DFT results

Compound & Symmetry & System & Method & Result \\
\hline
BaCu$_{4}$S$_{4}$ & P-3m1 & - & DFT (r2SCAN) & computed energy band gap 0.00 eV \\
MgSb$_{2}$O$_{4}$ & P4$_{2}$/mbc & - & hybrid DFT (HSE06) & computed energy band gap 3.42 eV \\
MgZn$_{2}$S$_{3}$ & Fdd2 & - & r2SCAN+rVV10 & density ρ 3.41 g/cm^3; ΔE vs. competing phases 31 meV atom⁻¹; cohesion energy 3.59 eV/atom \\
Zr6Si2O15 & Cm & (021) surface & DFT (r2SCAN) & surface energy σ 1.26 J/m2 \\
BaNi$_{5}$Ge$_{3}$ & Cmcm & - & DFT (r2SCAN) & magnetization M 0.00 μB/atom \\
Ag$_{32}$Sn$_{7}$OsSe$_{32}$ & Cm & - & r2SCAN+rVV10 & bulk elastic modulus 40 GPa \\
Sc$_{3}$GaO$_{6}$ (11-23) surface & R-3 & - & DFT (r2SCAN) & surface energy σ 1.45 J/m2 \\
Sr$_{2}$Cu$_{3}$ & Cmcm & - & DFT (r2SCAN) & E$_{f}$ -0.03 eV/atom \\
CeRuPN & P4/nmm & - & DFT (r2SCAN) & elastic shear modulus 52 GPa; Young's modulus of elasticity 134 GPa \\
Hf$_{3}$Be$_{2}$B$_{4}$ (1 1 2) surface & C2/m & - & DFT (r2SCAN) & electron work function 4.21 eV \\
ZnTeO$_{4}$ & P2/c & - & r2SCANh & V/N 11.1 Å³/atom \\
Ag$_{2}$MgSiSe$_{4}$ & I-42m & neutral Se vacancy & r2SCAN+rVV10 & vacancy-induced change in total magnetic moment 0.00 μB \\